Computed values

At the LAK on r²SCAN geometries level, In2O3 (Ia-3) with Sc on 1.56% of the In sites (4.8×10²⁰ cm⁻³) (periodic array of neutral dopants, site beside 6 O, at the undoped r2SCAN lattice, site symmetry 2, no spin-orbit coupling) (remark: not checked against measurements; another form is close in energy, and other methods may prefer it) shows a host-band free-carrier density normalised to the dopant density of 0.00. At the rev-vdW-DF2 level, the reaction cyclo[CH(SiH2)CHCHCHCH]* → cyclo[CH(SiH)CHCHCHCH]* + H* on Si/Ti-terminated C54-TiSi2(131) (axes a < b < c) shows a stretched Si-H bond length in the TS geometry (bond breaking) of 1.99 Å, an imaginary frequency of the transition state (magnitude, rigid slab) of 695 cm⁻¹, a Q_ads^TS (Bader, net) of -1.58 e and an E_ZPE(TS) − E_ZPE(IS) of -0.08 eV. At the r²SCAN level, an O vacancy near the Al2O3/cation-terminated In0.5Ga0.5As(001) interface (5.8 Å into the amorphous Al2O3 from interface 1, the upper cation-terminated (001) face of In0.5Ga0.5As against Al2O3, total charge 0, reaction: the O vacancy + H2 → 2 H on its cations) (remark: one path at one site in one model; the H2 is bound to the site; not checked against measurements) shows an initial-state energy relative to the isolated neutral site and gas-phase H2 of 0.93 eV, a TS energy referenced to the separated reactants, neutral site and gas-phase H2 of 0.97 eV and an energy of the reaction-path end point relative to the neutral site and H2 at infinite separation of -1.02 eV. At the HISS level, gallium on the aluminum site near the Al2O3/GaN(0001) interface (4.9 Å into the amorphous Al2O3 from interface 2, the N face, (000-1), of GaN against Al2O3, at a site bonded to 5 O, Fermi level at the VBM of GaN, against α-Ga and fcc Al) (remark: one site in one model; includes a wider rearrangement of the stack; a hybrid's energy for a metal is a doubtful reference; not checked against measurements) shows a ΔEf, charge state -1 of 8.97 eV.